Al vacancy near the interface of pseudomorphic Al₀.₂₅Ga₀.₇₅N on GaN(0001), 4.2 Å into the Al0.25Ga0.75N from interface 1, the Ga face, (0001), of GaN against Al0.25Ga0.75N, at a site bonded to 4 N
functional: DFT-HSE06
remark: one site in one model
net magnetic moment (spin only) in charge state -2: 1 μ_B
closest N–N distance across the vacancy at charge -2: 3.46 Å
Hirshfeld spin population of the most spin-polarized atom, N, charge state -2: 0.75 μ_B

reaction 1/2 [Cu(iPr-amd)]2(g) + 1/2 AlCl3(g) → Cu(s) + 1/2 AlCl(g) + CH3CH(CH3)NC(CH3)NC(CH3)CH3(g) + HCl(g), iPr-amd: N,N'-diisopropylacetamidinate
functional: RPBE//rev-vdW-DF2
remark: this method missed its lab check, putting depositions too far uphill
reaction energy (electronic): 1.83 eV
reaction free energy at 200 °C with each gas at 1 bar: 0.41 eV
reaction free energy at 300 °C with each gas at 1 bar: 0.15 eV
reaction free energy at 400 °C with each gas at 1 bar: -0.11 eV

In-Ga-O in the amorphous phase (In:Ga at. ratio 1:1), O atom (bonded to 1 In and 2 Ga; to 2 In and 2 Ga without the defect; 3.15 Å from the defect) at interstitial H (charge +1; as a hydroxyl; nearest metals Ga at 2.3 Å, Ga at 2.5 Å, In at 2.7 Å, In at 2.8 Å and Ga at 3.3 Å)
functional: HSE06 on r2SCAN geometries
remark: such values missed their lab check; a learned potential made the glass; includes a lasting rearrangement of the glass
oxygen-17 quadrupolar coupling C_Q: -5.29 MHz

gaseous RuO2F, name: fluorodioxoruthenium
functional: G0W0@ωB97X-D3(BJ)//ωB97X-D3(BJ)
remark: not checked against measurements
binding energy of occupied level 7, counted from the highest, with levels of like energy grouped: 14.5 eV
binding energy of occupied level 8, counted from the highest, with levels of like energy grouped: 14.6 eV
binding energy of occupied level 9, counted from the highest, with levels of like energy grouped: 15.1 eV
binding energy of occupied level 10, counted from the highest, with levels of like energy grouped: 15.8 eV
binding energy of occupied level 11, counted from the highest, with levels of like energy grouped: 16.1 eV
binding energy of occupied level 12, counted from the highest, with levels of like energy grouped: 16.2 eV

non-crystalline GeSe₂, reaction Ge-Se + HCl → Ge-Cl + H-Se of one molecule with one Ge-Se bond, at one 2.38 Å bond picked as typical, with the attacked Ge bonded to 4 Se, and the leaving Se to 2 Ge at an angle of 80° to the bond
functional: r2SCAN on r2SCAN+rVV10 geometries
remark: the same calculation in r2SCAN+rVV10 missed its lab check on reaction energies; a learned potential made the glass
overall reaction energy from the free gas molecule and guest-free glass to the product (negative if downhill): 0.52 eV

chlorinated monoclinic HfO2(-111), with 9.2 Cl per nm², ligand transfer Cl* + Hdmae → dmae* + HCl (dmae = 2-dimethylaminoethoxide), which hands dmae to a top Hf atom (originally bonded to 4 O and 3 Cl), 1.31 nm² cell
functional: r2SCAN+rVV10
remark: a far lower form of the product probably exists; includes the strain of a crowded layer
product-state length of the new O-Hf bond: 2.21 Å

Ga-Zn-O in the amorphous phase (Ga:Zn at. ratio 5:1), Zn atom (bonded to 4 O; 3.74 Å from the defect) at interstitial H (charge -1; as a hydroxyl; nearest metals Ga at 2.3 Å, Ga at 2.4 Å, Ga at 2.6 Å, Zn at 2.7 Å and Ga at 3.1 Å)
functional: LAK on r2SCAN geometries
remark: such values missed their lab check; a learned potential made the glass; metals trap two of the electrons
⁶⁷Zn quadrupolar coupling constant C_Q: 36.0 MHz

a 6-atom Sb cluster on monolayer 1T-PtSe2, lowest flat-lying form
functional: r2SCAN+rVV10
remark: the flat form isn't level
shortest Sb-Sb bond length in the cluster: 2.67 Å
shortest adsorbate–Se(surface) distance: 2.94 Å
cluster charge by Bader (QTAIM) partitioning: 0.32 e
Hirshfeld net spin population N↑ − N↓ of the cluster: 0.2 μ_B
adhesion energy from a single-point free-cluster reference at the supported geometry (positive if bound): 1.37 eV